{"formula": "hydroxylated α-Al2O3(0001) surface with 15.3 bridging OH groups per nm²", "case": "C atom (in a molecule with no bond to the surface; bonded to 2 H and 2 C; one of 2 alike) of intact adsorbed butanal, surface concentration Γ = 0.73 nm⁻²", "xc": "HSE06 ΔSCF on r2SCAN+rVV10 geometries", "remark": "not checked against measurements", "core-level C 1s binding-energy shift (relative to C bonded to 2 H and 2 C in gaseous butanal, a mean over 2 such atoms) [eV]": -1.09}
{"formula": "clean (-111) face of HfO2 in the monoclinic phase", "case": "C atom (in C2H5; bonded to 3 H and C) of the adsorbed product of the step GaEt3 → GaEt2* + Et*, surface concentration Γ = 0.76 nm⁻²", "xc": "PBEsol ΔSCF on r2SCAN+rVV10 geometries", "remark": "not checked against measurements; the product may have lower forms", "BE(C 1s) − BE(C 1s of C bonded to 3 H and C in gaseous GaEt3) [eV]": -1.02}
{"formula": "hydroxylated anatase TiO2(001), with 4.7 terminal OH per nm²", "case": "C atom (bonded to 3 H and C) of intact adsorbed butanal, coverage 0.78 per nm²", "xc": "PBEsol ΔSCF on r2SCAN+rVV10 geometries", "remark": "not checked against measurements; the real surface's full reconstruction is left out; at best metastable, as a reacted form is lower; a bond of the surface opens", "core-level C 1s binding-energy shift (relative to C bonded to 3 H and C in gaseous butanal) [eV]": -0.36}
{"formula": "1 ML H(fcc)/Ru(0001)", "case": "C atom (in a molecule with no bond to the surface; bonded to 3 H and C; one of 3 alike) of intact adsorbed GaEt3, surface concentration Γ = 0.99 nm⁻²", "xc": "RPBE ΔSCF on r2SCAN+rVV10 geometries", "remark": "not checked against measurements", "C 1s CLS (reference: C bonded to 3 H and C in gas-phase Et3Ga, work function φ of the adsorbate-free surface added) [eV]": -1.49}
{"formula": "bare Al(111)", "case": "C atom (bonded to H and 2 O, and to Al of the surface) of intact adsorbed HCOOH, coverage 0.91 per nm²", "xc": "PBEsol ΔSCF on r2SCAN+rVV10 geometries", "remark": "not checked against measurements", "EB(C 1s) + φ(adsorbate-free surface) − EB(C 1s of gaseous HCOOH, site bonded to H and 2 O) [eV]": -4.98}
{"formula": "4H-SiC", "sg": "P63mc", "case": "magnesium at the silicon position next to beryllium at the silicon position, 4H polytype, charge -2, on the Si site with 4 C at 1.88 to 1.89 Å, atom: C with 1 Be at 1.77 Å, 2 Si at 1.84 to 1.85 Å and 1 Mg at 2.18 Å, 1.8 Å from the defect", "xc": "PBEsol ΔSCF on r2SCAN geometries", "remark": "such values missed their lab check; the ground state's spin is unsure; less sure, as charge may have moved towards the hole", "ΔEB(C 1s) relative to the same site in the perfect lattice [eV]": -1.62, "ΔEB(C 1s) relative to the perfect-crystal C site average [eV]": -1.65}
{"formula": "amorphous SiO2 with 4.1 OH per nm²", "case": "C atom (bonded to 3 H and N; one of 8 alike) of intact adsorbed Zr(NMe2)4, coverage 0.69 per nm²", "xc": "PBEsol ΔSCF on r2SCAN+rVV10 geometries", "remark": "not checked against measurements; one small patch, and a learned potential made the glass; the surface is metastable, as it has a lower form; at best metastable, as a reacted form is lower", "C 1s core-level shift (CLS) vs. gas-phase Zr(NMe2)4 C bonded to 3 H and N, mean of 8 alike atoms [eV]": -0.22}
{"formula": "β-Si3N4(0001) (6.0 NH2/nm², 6.0 NH/nm²)", "case": "C atom (in a molecule with no bond to the surface; bonded to 2 H, N and C) of intact adsorbed (3-aminopropyl)triethoxysilane, surface concentration Γ = 0.67 nm⁻²", "xc": "PBEsol ΔSCF on r2SCAN+rVV10 geometries", "remark": "not checked against measurements", "core-level C 1s binding-energy shift (relative to C bonded to 2 H, N and C in gaseous APTES) [eV]": -1.00}